Simulation summary

Within RPBE//rev-vdW-DF2, the reaction ScI3* → ScI2* + I* on Al/Sc-terminated Al3Sc(111) precovered with 8.6 CH3 per nm² (1.16 nm² cell) (remark: it binds differently on the clean surface) is found to have a coverage-induced shift of the transition-state energy from its clean-surface value, both relative to the gas phase of 3.32 eV.

Within r²SCAN, an O atom (bonded to 1 In and 2 Ga; 3.85 Å from the defect) at two interstitial H from a split H2 (charge 0; as one H on metal and a hydroxyl; the metals nearest to either H are Zn at 1.7 Å, Zn at 1.7 Å, Zn at 2.3 Å, Ga at 2.4 Å and Ga at 2.6 Å) in InGaZnO₄ in a low-density amorphous state at 5.53 g/cm³ (remark: such values missed their lab check; a learned potential made the glass) is found to have a ¹⁷O quadrupolar coupling constant C_Q of 6.16 MHz and an asymmetry parameter of the nuclear quadrupole interaction of 0.22.

Within HSE06 at r²SCAN's lattice, a defect pair of a H interstitial and a N-on-O substitution in rutile tin dioxide (#136) (Cs-symmetric defect, net charge 0) is found to have a d(H–N) at the defect of 1.022 angstrom and a d(H···O) from the defect H to the closest acceptor it faces of 2.161 angstrom.

Within r²SCAN-D4/SMD//B3LYP-D4, the wet chemical oxidation of the Al-Sb bond in AlSb (cluster model AlCl₂(H₂O)-SbH₂) by aqueous Br₂ (3 additional explicit water molecules, 1 M etchant, single-step oxidation) (remark: this method missed its lab check; no saddle was found, so a constrained structure stands in for it; includes the metal's uptake of water; the metal may hold too few waters) is found to have a Gibbs energy of the transition state relative to the separated reactants (Sb-Br forms, Al-Sb breaks and Br-Br breaks, 25 °C) of 11.7 kJ/mol.

Within harmonic transition-state theory on rev-vdW-DF2, cleavage of N₂H₄* to 2 NH₂* on Ir(111) at 1.9 EtCp nm⁻² precoverage (periodic surface cell of 1.61 square nanometres) (remark: this method missed its lab check on clean surfaces' barriers) is found to have a 200 °C forward rate constant, log10(k/s⁻¹) of 8.7, a 300 °C forward rate constant, log10(k/s⁻¹) of 9.2, a 400 °C forward rate constant, log10(k/s⁻¹) of 9.7 and a log10 of the site-normalized backward rate constant in s⁻¹ at unit coverages, 300 °C of 1.6.

A Ga atom (bonded to 5 O at 1.88 to 2.08 Å) in amorphous indium gallium zinc oxide with an atomic ratio of In:Ga:Zn = 1:4:1 (undefected host, quenched structure no. 3) was studied in HSE06 on r²SCAN geometries (remark: such values missed their lab check; a learned potential made the glass), where its C_Q (e²qQ/h) of ⁷¹Ga equals 13.5 MHz.

the gas-phase silylation Nb(CH3)3Cl2 + Si2H6 → Nb(SiH3)(CH3)2Cl2 + SiH3CH3 was studied in ωB97X-D3(BJ), where its activation entropy ΔS‡ at 298 K and 1 bar for the singlet pathway from isolated reactants equals -215.4 J/(mol K) and its vibrational zero-point component of Δ‡H on the singlet PES referenced to the separated reactants equals 24.9 kJ mol⁻¹.

The reaction Si4H10(g) → Si2H5* + Si2H5* (dissociative adsorption; the two halves go to facing atoms of two dimer rows) at whichever two nearby dimer atoms give the lowest path (bare Ge and bare Ge) on clean Ge(001) 2×1 (2.56 nm² simulation cell) was studied in r²SCAN+rVV10 (remark: this method missed its lab check on barriers; a lower path may exist), where its Ea from the adsorbed state equals 0.88 eV, its ETS relative to separated reactants equals 0.01 eV, its reverse reaction barrier equals 1.82 eV and its maximum uphill energy along the reaction pathway, from any state to any later one equals 0.88 eV.

A defect pair of a F interstitial and a Ge-on-Ga substitution in gallium nitride (charge 0, Cs symmetry, local vibrational mode: the 6th highest of 8 found about its light atoms, mainly a stretch of Ge-F, in a phonon gap) was studied in r²SCAN (remark: its lab check passed, but had no case like this; further local modes may be missing), where its wave number within the harmonic approximation equals 416 cm-1.

ZB ZnO containing scandium dopants on 12.5% of cation sites and compensating cation vacancies at a site fraction of 6.25% (zero stress, one Zn₃₉Sc₆O₄₈ special quasirandom structure (SQS)) was studied in r²SCAN (remark: not checked against measurements), where its relative energy with respect to the wurtzite phase equals 34.6 meV per formula unit.

Within rev-vdW-DF2, COOH adsorbed on the Hf/N-terminated HfN(100) surface (remark: this method missed its lab check) is found to have a formation energy w.r.t. H₂O(g) + CH₄(g) + H₂(g) of 0.50 eV.

Within DD-PBE0 on HSE06 geometries, Ca on Y's site next to N on O's site in cubic Y2O3 (Ia-3) (charge -1, spin 1/2, on the Y site with 6 O at a mean 2.28 Å, about C1 symmetry, nucleus: O with 3 Y at 2.21 to 2.29 Å and 1 Ca at 2.38 Å, 3.1 Å from the atom with the most spin) is found to have a ¹⁷O isotropic hyperfine coupling constant of -2.40 MHz, a ¹⁷O anisotropic HFCC A_aniso (A∥ = A_iso + 2A_aniso) of -2.00 MHz, a ¹⁷O CQ of -0.97 MHz and a spin density integrated over the atom's Voronoi cell of 0.010 electrons.

Within DD-r²SCAN + one-dimensional multiphonon theory with HSE06 coupling, a Cu-on-B substitution in boron nitride (#216) (total magnetization (μB): 2 for q = 0, 1 for q = -1, metastable minimum for q = 0) (remark: the carrier changes its orbital on the way; from an extrapolated curve; other routes probably dominate; such values missed their lab check badly, and real capture can be far faster) is found to have a hole capture cross section by direct multiphonon emission at room temperature for the defect in charge state -1 of 2.8e-21 cm².

An H atom (of a hydroxyl; nearest O at 1.027 and 1.55 Å; its O has In at 2.20 Å (which has 5 O), In at 2.32 Å (6 O), In at 2.41 Å (6 O)) at an O vacancy holding two H (charge +2; as one H on metal and a hydroxyl; the missing O was bonded to 2 In and 2 Zn; nearest metals Zn at 2.2 Å, In at 2.2 Å, Zn at 2.3 Å, In at 2.6 Å and In at 2.9 Å) in amorphous In-Zn oxide (In:Zn = 2:1) was studied in HSE06 on r²SCAN geometries (remark: such values missed their lab check, which had only other elements; a learned potential made the glass; includes a lasting rearrangement of the glass), where its NQCC C_Q for ²H equals 0.139 MHz and its asymmetry parameter of the nuclear quadrupole interaction equals 0.10.

Within PBEsol on HSE06 geometries, a Cd-on-Al substitution in corundum (aluminum oxide) (charge +1, spin 1, about C3 symmetry, nucleus: O with 4 Al at 1.86 to 1.98 Å, 2.6 Å from the atom with the most spin, mean of 3 alike) is found to have a ¹⁷O isotropic hyperfine coupling constant of -1.83 MHz, a ¹⁷O anisotropic HFCC A_aniso (A∥ = A_iso + 2A_aniso) of -3.81 MHz, a ¹⁷O CQ of 1.66 MHz and a spin density integrated over the atom's Voronoi cell of 0.047 electrons.

Within HSE06, oxygen vacancy (V_O) in the vicinity of the HfSiO₄/Si(001) interface (in amorphous HfSiO₄, 0.8 Å from interface 1 with the upper Si(001) face, site coordinated by 2 Si) (remark: one site in one model; one charge is only metastable; a nearby site is lower; a lower state of another sort isn't counted; a lower structure may be missing; this method missed its lab check) is found to have a vertical transition level relative to the Si valence band maximum, q = +2 → +1 of 0.46 eV, a Franck-Condon relaxation energy in charge state +1 after the vertical transition from +2 of 0.48 eV and a mass-weighted structural difference between the equilibrium geometries in charge states +2 and +1 of 3.4 amu^½ Å.

Within r²SCAN, a Ga atom (bonded to 4 O; 3.99 Å from the defect) at an O vacancy (charge +2; the missing O was bonded to 4 Zn; nearest metals Zn at 2.2 Å, Zn at 2.6 Å, Zn at 2.8 Å, Ga at 3.1 Å and Zn at 3.3 Å) in gallium zinc oxide (amorphous, 1 Ga per 2 Zn) (remark: not checked against measurements; a learned potential made the glass; includes a lasting rearrangement of the glass; without the cell's charged background, about 0.2 eV higher per unit of positive charge; with the core hole its sign may differ) is found to have a Ga 1s XPS binding energy shift (initial-state approximation) referenced to the mean of all Ga sites in the defect-free film of -0.07 eV and an initial-state Ga 1s core-level shift (CLS) from the same atom's binding energy in the pristine structure of 0.20 eV.

interstitial hydrogen near the SiO₂/Ge(001) heterointerface (depth of 1.0 Å in amorphous SiO₂ from interface 2, 1 O neighbor(s) in charge state +1, 1 Ge neighbor(s) in charge state -1) was studied in HSE06 (remark: one site in one model; a metastable level; its rebonding leaves an atom further out short of a bond; the H stays a proton, with its electrons on the stack's own atoms; its depth differs with its charge; this method missed its lab check), where its energy of the 0/-1 charge transition level above the valence-band maximum of germanium equals 0.33 eV, its trap level depth Ec − Et for the 0/-1 transition, relative to Ec of germanium equals 0.34 eV, its ε(0/-1) − E_VBM, a-SiO₂ equals 4.06 eV and its thermodynamic transition level (0/-1), energy below the conduction band minimum of amorphous SiO₂ equals 3.41 eV.

A Cl atom (in Cl3HMoO; bonded to Mo) of the adsorbed product of the step O-MoCl4* + H2O → O-MoCl3(OH)* + HCl (earlier: MoCl5 binds at O-H and loses Cl as HCl) on hydroxylated m-HfO₂(-111) slab with 2.3 singly coordinated and 2.3 bridge-bonded OH groups per nm² of surface (at a coverage of 0.76/nm²) was studied in HSE06 ΔSCF on r²SCAN+rVV10 geometries (remark: not checked against measurements; the product may have lower forms), where its Cl 2p3/2 XPS chemical shift referenced to the Cl atom bonded to H in the free HCl molecule equals -3.65 eV.

Within r²SCAN, a defect pair of a N vacancy and an O-on-N substitution in β-silicon nitride (N sites: CN = 3 to Si, d_avg = 1.73 Å, and CN = 3 to Si, d_avg = 1.74 Å, M = 0 μB (q = +2), 1 μB (q = +1), metastable at q = +2) (remark: one charge is never the lowest (negative U); the pair isn't bound at some charges) is found to have a generalised configuration coordinate offset ΔQ between the +2 and +1 charge states of 3.24 amu^½ Å and a maximum atomic displacement between charge states +2 and +1 of 0.45 angstrom.

A C atom (in C2H6Ga; bonded to 3 H and Ga; one of 2 alike) of the adsorbed product of the step O-H* + GaMe3 → O-GaMe2* + CH4 on Si(100)-(2×1) with one OH and one H coadsorbed on each dimer in a non-alternating arrangement along the row (at a coverage of 0.85/nm²) was studied in HSE06 ΔSCF on r²SCAN+rVV10 geometries (remark: not checked against measurements; the surface is metastable, as it has a lower form; the product may have lower forms), where its ΔBE(C 1s) vs. C bonded to 3 H and Ga in GaMe3(g) equals -1.23 eV.

Within r²SCAN, a single Br atom inserted into amorphous Ti₃₇Al₂₇C₃₆ (in one cell, at the most stable site, with nearby atoms Al 2.47, Al 2.76, Ti 2.77, Ti 2.77, Ti 2.87 Å away) (remark: a most stable site has a host atom moved to another place, and a lower one may have been missed; a learned potential made the glass) is found to have a Bader atomic charge q(Br) of -0.93 e, a rough estimate of the partial volume of bromine of 22.7 Å^3 and a largest single-atom displacement in the host matrix (species: Al) of 2.60 angstrom.

Within PW6B95-D3(BJ)//ωB97X-D3(BJ), the reactant complex of the gas-phase protolysis Al(CH3CH(CH3)O)(CH3)2 + CH3C(O)OH → Al(CH3CH(CH3)O)(CH3C(O)O)(CH3) + CH4 (total electron spin 0) (remark: not checked against measurements) is found to have a H_rel (298 K, separated reactants as zero) of -82.9 kJ mol⁻¹.

W_4/α-MoO₃(010) (clean surface) was studied in r²SCAN+rVV10 (remark: this method missed its lab check; reactions weren't searched for, so a lower one may exist), where its relative energy of the surface-bond-cleaving geometry versus the lowest-lying intact geometry equals -1.30 eV.

A C atom (bonded to 3 H and C; one of 2 alike) of intact adsorbed acetylacetone (enol) on bare Al(111) (coverage 0.91 per nm²) was studied in r²SCAN ΔSCF on r²SCAN+rVV10 geometries (remark: not checked against measurements), where its initial-state part of the C 1s shift (relative to C bonded to 3 H and C in gaseous Hacac, a mean over 2 such atoms, after adding the adsorbate-free surface's work function) equals 0.09 eV.

Within HSE06, a defect pair of a Si vacancy and a Ge-on-Si substitution in 4H-silicon carbide (#186) (kk configuration on Si sites, total magnetic moment 2 μ_B for q = -2 and 1 μ_B for q = -3) (remark: the spin is unsure; the pair isn't bound at some charges; the carrier changes its orbital on the way; such barriers missed their lab check, and real ones can be far lower) is found to have a Marcus barrier for conduction-band electron capture by the -2 charge state of 0.01 eV.

the aqueous cleavage of the Si-O bond of Si(OH)2-O in the ring Si(OH)2O(SiH2O)3 (a cluster model of SiO2) by HF with HCl (associative mechanism, 3 additional explicit waters, preformed etchant complex at 1 mol/L) was studied in ωB97M-V/SMD//B3LYP-D4 (remark: this method missed its lab check; the change with temperature is unreliable), where its Gibbs free energy barrier at 80 °C (largest rise from the reactants or any preceding minimum) equals 65.1 kJ mol⁻¹ and its log10(k_Eyring/s⁻¹) per bond at 80 °C with 1 mol/L pre-associated etchant equals 3.2.

the reaction Co(CH2CHCH2)(CO)3(g) + 2 SiH2I2(g) → CoSi2(s) + 3/2 C2H2(g) + 3 CO(g) + 3 H2(g) + 2 I2(g) was studied in optB88-vdW//rev-vdW-DF2 (remark: this method missed its lab check, putting depositions too far uphill), where its electronic energy change of the reaction, ΔE equals 6.98 eV, its Gibbs free energy change at 200 °C for gaseous reactants and products each at 1 bar equals 2.47 eV, its Gibbs free energy change at 300 °C for gaseous reactants and products each at 1 bar equals 1.65 eV and its Gibbs free energy change at 400 °C for gaseous reactants and products each at 1 bar equals 0.83 eV.

Mg on Al's site next to a vacancy of N in wurtzite AlN (P63mc) (charge -1, spin 1/2, about Cs symmetry, nucleus: N with 3 Al at 1.85 Å and 1 Mg at 2.07 Å, 4.87 Å from the atom with the most spin) was studied in r²SCAN on HSE06 geometries, where its ¹⁴N quadrupole coupling constant e²qQ/h equals -0.44 MHz and its spin density integrated over the atom's Voronoi cell equals 0.007 electrons.

Within harmonic transition-state theory on RPBE//rev-vdW-DF2, the reaction SiClI* → SiCl* + I* on Mo/Si-terminated tetragonal MoSi2(110) (remark: no saddle, as the path falls straight to the products) is found to have a 200 °C forward rate constant, log10(k/s⁻¹) of 10.7, a 300 °C forward rate constant, log10(k/s⁻¹) of 11.0, a 400 °C forward rate constant, log10(k/s⁻¹) of 11.3 and a log10 of the site-normalized backward rate constant in s⁻¹ at unit coverages, 300 °C of 7.2.

Cl trapped at a vacancy of Al in titanium aluminide (#123) (Cl coordination: 4 Ti + 4 Al) was studied in r²SCAN (remark: run without spin, though r2SCAN would give the crystal moments), where its shortest chlorine-titanium distance equals 2.44 angstrom, its shortest chlorine-aluminum distance equals 3.01 angstrom and its off-center displacement of Cl from the vacancy at the nearest ideal Al site equals 0.78 angstrom.

Within r²SCAN with a full core hole, an O atom (neighbours Ga at 1.83 Å (which has 4 O), Zn at 1.89 Å (4 O), In at 2.08 Å (5 O)) in amorphous indium gallium zinc oxide with an atomic ratio of In:Ga:Zn = 1:2:1 (pristine, quenched model 6, 1 eV broadening, energies calibrated against the measured ZnO peak) (remark: such values missed their lab check; a learned potential made the glass) is found to have an O K-edge onset energy (σ = 0.25 Mb) of 532.03 eV, a centre of gravity of the oxygen K-edge X-ray absorption spectrum over 528–548 eV of 538.52 eV, an O K-edge NEXAFS peak position (1st of 2) of 533.6 eV and an energy of the 2nd of 2 maxima in the oxygen K-edge X-ray absorption spectrum of 536.6 eV.